Simulation summary

At the transition-state theory on HSE06-D3(BJ)//r2SCAN+rVV10 with a ωB97M-V cluster correction level, the reaction O-SiMe2Cl* + NH3 → O-SiMe2(NH2)* + HCl (co-reactant's ligand exchange; following O-H* + SiMe2Cl2 → O-SiMe2Cl* + HCl; the grafted Si is bonded to one O of the surface) on α-cristobalite SiO₂(101) surface with 4.9 single silanol groups/nm² (cell area 1.63 nm²) (remark: r2SCAN+rVV10 missed its lab check on barriers; a higher saddle may lie on the way; the products lie above the transition state) shows a log10(r/s⁻¹) per free site from the gas at 1 Torr and 100 °C of -3.0, a log10(r/s⁻¹) per free site from the gas at 1 Torr and 200 °C of -2.1, a log10(r/s⁻¹) per free site from the gas at 1 Torr and 300 °C of -1.6, a log10(r/s⁻¹) per free site from the gas at 1 Torr and 400 °C of -1.2, a log10 of the rate constant (s⁻¹) for reaction from the adsorbed state at 100 °C of -0.6 and a log10 of the rate constant (s⁻¹) for reaction from the adsorbed state at 200 °C of 1.9.